Calculated properties

hydrogen interstitial defect in a-In-Zn-O, In/Zn = 1/5, sample #2, 150 atoms / DD-PBE0 + transition-state theory with r²SCAN prefactors (remark: a learned potential made the glass; the activation energy is too high, to judge by measurements) / log10 of the diffusivity's Arrhenius prefactor in cm²/s (charge +1, 100 to 400 °C) -1.0
amorphous Ga-Zn-O with Ga:Zn = 2:1, O atom (bonded to 2 Ga and 1 Zn; 3.90 Å from the defect) at interstitial H (charge -1; as a hydroxyl; nearest metals Ga at 2.4 Å, Zn at 2.4 Å, Zn at 2.5 Å, Ga at 3.0 Å and Ga at 3.4 Å) / r²SCAN (remark: such values missed their lab check; a learned potential made the glass; metals trap two of the electrons; includes a lasting rearrangement of the glass) / quadrupole coupling C_Q of ¹⁷O 6.06 MHz / field-gradient asymmetry η 0.18
tetragonal O3SrTi [I4/mcm, #140], Cr-on-Ti substitution, total spin moment of 0 μB in the +2 charge state and 1 μB in the +1 charge state / HSE06 (remark: the same atoms are lower as another defect; depends on the cell's size; may include a distortion of the host itself; such values missed their lab check) / relaxation energy (charge +2, from the geometry of charge +1) 0.96 eV / Huang Rhys factor (charge +2, from the geometry of charge +1) 21 / effective phonon energy (charge +2, along the +2/+1 configuration coordinate) 36 meV / relaxation energy (charge +1, from the geometry of charge +2) 1.00 eV / Huang Rhys factor (charge +1, from the geometry of charge +2) 24 / effective phonon energy (charge +1, along the +2/+1 configuration coordinate) 33 meV
amorphous In-Ga-O with In:Ga = 1:5, O atom (bonded to 1 In and 2 Ga; 3.34 Å from the defect) at an O vacancy (charge 0; the missing O was bonded to 3 Ga; nearest metals Ga at 1.5 Å, Ga at 1.8 Å, Ga at 2.4 Å, Ga at 2.9 Å and In at 3.6 Å) / HSE06 on r²SCAN geometries (remark: such values missed their lab check; a learned potential made the glass) / quadrupole coupling C_Q of ¹⁷O 5.31 MHz
layered hexagonal (held flat) BeO with Zn on 33.3% of the cation sites, stress-free, one quasi-random Be32Zn16O48 cell / r²SCAN (remark: the same calculation in HSE06 missed its lab check) / calculated band gap (counting any defect levels) 3.34 eV
dissociation of adsorbed Ir(CH2CHCH2)3 into adsorbed Ir(CH2CHCH2)2(CH2CCH2) and H on H-precovered Ir(211) (5.5 H atoms per nm²), slab area 1.82 × 10⁻¹⁴ cm² per cell / r²SCAN+rVV10//rev-vdW-DF2 (remark: the same calculation in rev-vdW-DF2 missed its lab check on clean surfaces' barriers; any barrier to entering the layer is left out) / energy of the transition state relative to the gas-phase reactant -3.54 eV
MoS2 monolayer in which one upper S atom in 16 is vacant, etch step SF4(g) → F (on 3 Mo) + SF3 (near the surface, with no covalent bond to it) (SF4 breaking its S-F bond), simulation box with 1.40 nm² in-plane area / HSE06-D3(BJ)//r²SCAN+rVV10 (remark: not checked against measurements; its electronic state is in doubt; the path was followed in a higher electronic state) / reaction energy (from the separated reactants to the product) -0.51 eV
clean Al(110) + 8.9 Br/nm², recoil ejection of Br from the surface, Br recoil perpendicular to and away from the surface, outermost site, 1 Br–Al surface bond, cell area 0.90 nm², 0 K / r²SCAN+rVV10 on r²SCAN geometries (remark: the same calculation in r2SCAN missed its lab check on differences between elements' cohesive energies) / frozen-atom removal energy (to take neutral Br far away with every atom frozen) 4.46 eV
HfZrO4 [Pc], Sc on Hf's site next to interstitial H, polar orthorhombic phase, Hf and Zr in alternate (001) planes, charge -1, spin 1/2, about C1 symmetry, nucleus: Zr with 7 O at 2.06 to 2.30 Å, with the most spin / HSE06 (remark: hardly checked against measurements for such a metal; this charge is never the stable one; the orbital term is left out, and may be large; the isotropic part lacks core polarization) / axial ⁹¹Zr hyperfine coupling b (A∥ = a + 2b) -16.8 MHz
amorphous In-Zn-O with In:Zn = 2:1, O atom (bonded to 3 In and 1 Zn; 3.24 Å from the defect) at interstitial H (charge -1; as a hydroxyl; nearest metals Zn at 2.5 Å, In at 2.6 Å, In at 2.6 Å, Zn at 2.7 Å and In at 2.9 Å) / r²SCAN (remark: such values missed their lab check; a learned potential made the glass; it may ionize in a larger cell; metals trap two of the electrons, and in HSE06 such forms are almost never as stable as charge +1; includes a lasting rearrangement of the glass) / quadrupole coupling C_Q of ¹⁷O 1.83 MHz / field-gradient asymmetry η 0.34
hexagonal La2O3 [P-3m1], Hf on La's site next to Hf on La's site, charge +1, spin 1/2, about C1 symmetry, nucleus: La with 7 O at 2.39 to 2.63 Å, 4.01 Å from the atom with the most spin / r²SCAN on HSE06 geometries (remark: this charge is never the stable one) / net spin on the atom (in its Voronoi cell) 0.006 electrons
quartz (O2Si) [P3_221, #154], Li in an interstitial position complexed with a N-on-O substitution, charge -1, spin 1/2, about C1 symmetry, nucleus: O with 2 Si at 1.61 to 1.63 Å, 3.29 Å from the atom with the most spin / HSE06 (remark: this charge is never the stable one) / isotropic ¹⁷O hyperfine coupling a -16.8 MHz / axial ¹⁷O hyperfine coupling b (A∥ = a + 2b) -2.24 MHz / quadrupole coupling eQVzz/h of ¹⁷O -5.62 MHz / field-gradient asymmetry η 0.16 / net spin on the atom (in its Voronoi cell) 0.028 electrons / net s spin on the atom (in its PAW sphere) 0.002 electrons
bare a-InGaZnO4, C atom (in C4H12HfN2; bonded to 3 H and N; one of 4 alike) of the adsorbed product of the step Hf(NMe2)3* → Hf(NMe2)2* + NMe2* (earlier: Hf(NMe2)4 dissociates at its bond to NMe2), surface coverage 0.86 nm⁻² / PBEsol ΔSCF on r²SCAN+rVV10 geometries (remark: its lab check passed, but had no case like this; one small patch, and a learned potential made the glass; the product may have lower forms) / core-level C 1s binding energy (from the vacuum level of the adsorbate-free surface, calibrated to one measured line) 291.04 eV
cubic SrTiO3 (Pm-3m) with Y at 12.5% of the Sr positions and a dopant density of 2.1 × 10²¹ /cm³, periodic neutral impurities, r2SCAN lattice of the undoped host, spin-orbit coupling neglected / HSE06 on r²SCAN geometries (remark: not checked against measurements; forms that distort the whole host were lower) / Fermi level above the conduction band edge (undoped host with as many electrons in jellium) 0.262 eV
reactant complex of the gas-phase abstraction Ir(acac)3 + H → Ir(CH3C(O)CHC(CH2)O)(acac)2 + H2, doublet; acac: acetylacetonate / PBE0-D3(BJ)//ωB97X-D3(BJ) (remark: not checked against measurements) / enthalpy at 298 K relative to the separated reactants -2.6 kJ/mol
zinc-blende AsGa, Ga vacancy complexed with a Sn-on-Ga substitution, total spin moment of 1 μB in the -1 charge state and 0 μB in the -2 charge state / HSE06 (remark: from an extrapolated curve; such barriers missed their lab check, and real ones can be far lower) / classical capture barrier from the configuration-coordinate curves (electron capture at charge -1) 0.27 eV / Marcus capture barrier (electron capture at charge -1) 0.62 eV / Marcus capture barrier (hole capture at charge -2) 0.14 eV